thortveitite-type indium disilicate by PET-OMAD-S (machine-learned potential) → elastic Debye temperature 510.6 K
VW2MoC4 (Pmm2) by PBEsol → elastic Debye temperature 684.2 K
NbTaC$_2$ (R-3m, No. 166) by PBEsol → elastic Debye temperature 664.4 K
TiLi2Al (Fm-3m) by PBEsol → elastic Debye temperature 591.5 K
PdLi$_2$O$_2$ (Immm, No. 71) by PBEsol → elastic Debye temperature 470.1 K
Al$_2$CuTi (P-6m2, No. 187) by PBEsol → elastic Debye temperature 535.6 K
L10 PdAu (P4/mmm) by PBEsol (remark: doubtful) → elastic Debye temperature 239.5 K
wurtzite gallium(III) nitride, -1% [0001] uniaxial strain by PBEsol → elastic Debye temperature 614.9 K [observed: unstrained GaN (wurtzite, P63mc): Debye temperature = 600 K]
HgCd$_2$S$_3$ (Imm2, No. 44) by PBEsol → elastic Debye temperature 196.7 K
TaNb2 (I4/mmm) by PBE → elastic Debye temperature 261.0 K
MoHfSi (P3m1, No. 156) by PBEsol → elastic Debye temperature 280.4 K
hexagonal lanthanum oxysulfide, pressure: 16 GPa by PBEsol → elastic Debye temperature 400.0 K
K4HBr3 (Pm-3m) by PET-OMAD-S (machine-learned potential) → elastic Debye temperature 194.8 K
Ge$_3$Si (P-4m2, No. 115) by PBEsol → elastic Debye temperature 397.6 K
AlB2-type tantalum diboride (P6/mmm, No. 191) by PBEsol → elastic Debye temperature 659.7 K [observed: Debye temperature = 545 K]
Al$_2$OsNi (P4/mmm, No. 123) by PET-OMAD-S (machine-learned potential) → elastic Debye temperature 473.1 K
AlGaScN$_3$ (P3m1, No. 156) by PBEsol → elastic Debye temperature 813.8 K
TaHfC (R3m, No. 160) by PBEsol → elastic Debye temperature 275.1 K
ilmenite-type magnesium metastannate (R-3, No. 148) by PBEsol → elastic Debye temperature 553.8 K
Ir2Sb (Fm-3m) by r²SCAN → elastic Debye temperature 273.4 K
Ti$_3$MgB$_8$ (P6/mmm, No. 191) by PET-OMAD-S (machine-learned potential) → elastic Debye temperature 1161 K